First-principles data

Compound & Symmetry & Case & Functional & Remark & Result \\
\hline
SnIn2Se2Te2 & I-4m2 & - & MACE-MPA-0 (machine-learned potential) & - & formation energy -0.28 eV per atom \\
tetragonal Mg$_{2}$SnSiAs$_{4}$ & I$\bar{4}$ & - & WC & - & calculated band gap 1.02 eV \\
rhombohedral Mn$_{2}$CrGeS$_{6}$ & R3 & under uniaxial strain of +4.5% in the [0001] direction & MACE-MPA-0 (machine-learned potential) & - & volume 18.4 Å³ per atom \\
monoclinic BaHfBi$_{2}$O$_{8}$ & C2/m & - & DFT-HSE06 & doubtful & hole mass (harmonic mean over directions) 5.629 m_e \\
tetragonal TiCo$_{4}$Al$_{3}$ & P4/mmm & - & mBEEF & doubtful: it includes the strain energy of another functional's geometry & formation energy -0.65 eV per atom \\
tetragonal Zr$_{5}$Ni$_{3}$ & P4/mmm & - & HLE17 & - & density of states within about 0.2 eV of the Fermi level 1.175 states/eV per atom \\
monoclinic HfGeN$_{2}$O & Cc & (001) biaxial strain, ε = -0.5% & PET-MAD-S 1.6+D3(BJ) (machine-learned potential) & - & volume 16.6 Å³ per atom \\
hexagonal Ta$_{4}$SnC$_{2}$Se & P$\bar{6}$m2 & - & DFT-r2SCAN & - & density 12.82 g/cm³; mean distance to the nearest neighbour 2.364 Å; lattice constant a 3.344 Å; lattice constant c 12.64 Å; mean distance from the Ta site to its 3 nearest neighbours 2.202 Å \\
trigonal HfTa$_{2}$SiC$_{4}$ & P3m1 & - & PET-OMAD-S (machine-learned potential) & - & formation energy -0.03 eV per atom \\
trigonal Cs$_{3}$RbNa$_{2}$BiAs & P3m1 & - & DFT-PBEsol & - & formation energy -0.35 eV per atom \\
C12H16Cl2AuN4O8 & P-1, #2 & - & DFT (LDA) & doubtful: it includes the strain energy of another functional's geometry & formation energy -0.24 eV per atom \\
monoclinic C$_{6}$H$_{8}$As$_{2}$ & P2$_{1}$/c & 4 GPa & DFT-r2SCAN & - & hole mass (harmonic mean over directions) 0.344 m_e \\